At the hybrid DFT (HSE06) level, diffusion of interstitial Mo in diamond-cubic C (net charge 0) (remark: At the highest saddle the closed shell isn't the lowest electronic state) shows a migration barrier for 3D percolation of 4.31 eV.
According to DFT (r2SCAN), Be migration by the interstitial mechanism in Ga2O3 [C2/m] (β-phase, charge +2) has a migration barrier Em in the [0 1 0] direction of 0.85 eV, an upper limit on E_mig for (2 0 1̄) in-plane diffusion of 1.45 eV and an upper-bound migration barrier for 3D percolation of 1.54 eV.
At the RPA+ on r²SCAN's orbitals level, diffusion of interstitial Ni in gallium nitride (GaN) (net charge 0) (remark: this method missed its lab check) shows a (0 0 1) in-plane migration barrier of 0.89 eV.
At the r²SCAN on a learned potential's paths level, Ba diffusion via vacancies in barium vanadium oxide (BaV₂O₆) [C222] (ion charge: 2, path: the easiest) shows a diffusion barrier of 1.74 eV.
According to DFT (r2SCAN), Li migration by the interstitial mechanism in SiGe [F-43m] (ordered zinc-blende, charge +1) has a migration barrier for 3D percolation of 0.58 eV.
According to CCSD(T) embedded in RPA+, Ge migration by the interstitial mechanism in SiC (4H, charge 0) (remark: this method missed its lab check) has a (0 0 1) in-plane migration barrier of 1.79 eV.
At the CCSD(T) embedded in RPA+ level, diffusion of interstitial Cu in hexagonal La₂O₃ (singly positive) (remark: this method missed its lab check) shows a (0 0 1) in-plane migration barrier of 0.45 eV.
According to DFT (r2SCAN), diffusion of interstitial Zn in anatase TiO₂ (doubly positive) (remark: this method missed its lab check) has a migration energy Em for 3D transport of 0.64 eV.
At the r²SCAN on a learned potential's paths level, O diffusion via vacancies in cubic Dy₂O₃ (ion charge: -2, path: the easiest) shows a diffusion barrier of 1.03 eV.
According to hybrid DFT (HSE06), diffusion of interstitial Ag in tetragonal SrTiO₃ (singly positive) has a migration barrier for 3D percolation of 1.29 eV.
At the DFT (r2SCAN) level, diffusion of interstitial Ni in bixbyite In₂O₃ (doubly positive, unpaired electrons: 2) shows a migration barrier for 3D percolation of 1.24 eV.
According to r²SCAN on a learned potential's paths, diffusion of interstitial Pb in lead zirconium titanium oxide (Pb₄ZrTi₃O₁₂) [I4mm] (ion charge: 2, path: the easiest) has a diffusion barrier of 0.12 eV.
At the hybrid DFT (HSE06) level, vacancy-mediated Sc diffusion on the B sublattice in zinc-blende BN (triply negative) shows a migration barrier for 3D percolation of 4.55 eV.
According to RPA+ on HSE06's orbitals, diffusion of interstitial Li in polar orthorhombic HfO₂ (singly positive) (remark: this method missed its lab check) has an activation energy for migration along [0 0 1] of 1.16 eV.
According to r²SCAN on a learned potential's paths, N migration by the interstitial mechanism in Mo3N2 [R-3m] (path: the easiest) has a diffusion barrier of 2.93 eV.
At the r²SCAN on a learned potential's paths level, Sn migration by the vacancy mechanism in SnNb2O6 [C2/c] (charge: 2, path: the easiest) shows a diffusion barrier of 1.39 eV.
According to DFT (r2SCAN), P migration by the interstitial mechanism in CdTe (zinc-blende, charge -1) (remark: In r2SCAN, at the highest saddle, a mostly filled level lies 0.28 eV above the host's conduction edge, so with that method's gap the defect may not hold this charge there; this method missed its lab check) has a migration energy Em for 3D transport of 0.59 eV.
According to DFT (r2SCAN), diffusion of interstitial Pd in α-quartz SiO₂ (singly positive, unpaired electrons: 1) has a migration barrier Em in the [0 0 1] direction of 0.40 eV and an upper-bound migration barrier for 3D percolation of 1.19 eV.
At the RPA+ on r²SCAN's orbitals level, diffusion of interstitial S in zinc-blende BAs (net charge 0) (remark: r2SCAN's gap at that k-point is only 0.44 eV in one structure, and the RPA is unsure at small gaps; this method missed its lab check) shows a migration energy Em for 3D transport of 1.09 eV.
At the r²SCAN on a learned potential's paths level, Cu migration by the interstitial mechanism in monoclinic Cu2SiS3 [Cc] (charge: 1, path: the easiest) shows a diffusion barrier of 0.17 eV.
At the DFT (r2SCAN) level, diffusion of interstitial Si in fluorite-type CaF₂ (net charge +4) (remark: 8 of the search's elastic bands or relaxations gave no result, which could hide a lower path; r2SCAN's barrier changed by -0.53 eV from the smaller supercell to the larger, so it may not be converged in the cell's size; Not every hop of the path was converged in the final supercell; The lowest form's or the saddle's largest moves, in the smaller cell and then in HSE06, add up to over 0.8 Å, so HSE06's value is less sure) shows a migration barrier for 3D percolation of 1.82 eV.
According to DFT (r2SCAN), vacancy-mediated W diffusion on the Ta sublattice in rock-salt TaC has a migration barrier for 3D percolation of 4.92 eV and a highest solute-jump saddle-point energy Esp of 4.67 eV.
According to CCSD(T) embedded in RPA+, S migration by the vacancy mechanism in MgS (rock-salt, charge +2) (remark: not checked against measurements) has an energy barrier of the shortest elementary jump (3.68 Å) of 1.86 eV.
According to CCSD(T) embedded in RPA+, diffusion of interstitial Co in bulk 2H-WS₂ (singly positive, unpaired electrons: 2) (remark: In earlier runs, with structures that HSE06 relaxed itself, its barrier was 0.54 eV, so r2SCAN's may not suit this or the later methods; The program warned of gap_may_close; The program warned of embedding_open_shell_cut and gap_may_close; this method missed its lab check) has a (0 0 1) in-plane migration barrier of 0.57 eV.
At the DFT (r2SCAN) level, Br migration by the interstitial mechanism in GaP [F-43m] (zinc-blende, charge +1) shows a migration barrier for 3D percolation of 1.06 eV.
At the hybrid DFT (HSE06) level, diffusion of interstitial F in rutile SnO₂ (singly positive) (remark: this method missed its lab check) shows an activation energy for migration along [1 1 0] of 1.99 eV.
According to r²SCAN on a learned potential's paths, diffusion of interstitial Ga in PdPtZnGa intermetallic [F4̄3m] (path: the easiest) has a diffusion barrier of 0.27 eV.
According to HSE06 on a learned potential's paths, Ba migration by the vacancy mechanism in Ba2TiO4 [P21/c] (charge: 2, path: the easiest) has a diffusion barrier of 1.50 eV.
According to r²SCAN+rVV10 on a learned potential's paths, diffusion of interstitial Se in ordered Mg₀.₅Zn₀.₅Se [P4̄m2] (path: the easiest) has a diffusion barrier of 0.39 eV.
At the RPA+ on HSE06's orbitals level, Ar migration by the interstitial mechanism in ZnO (wurtzite, charge 0) (remark: this method missed its lab check) shows a (0 0 1) in-plane migration barrier of 0.73 eV.
At the DFT (r2SCAN) level, Fe migration by the interstitial mechanism in AlN (wurtzite, charge 0, unpaired electrons: 2) (remark: 2 of the search's elastic bands or relaxations gave no result, which could hide a lower path; this method missed its lab check) shows a (0 0 1) in-plane migration barrier of 1.08 eV.
According to DFT (r2SCAN), diffusion of interstitial As in zinc-blende ZnS (singly positive) (remark: this method missed its lab check) has a migration energy Em for 3D transport of 0.75 eV.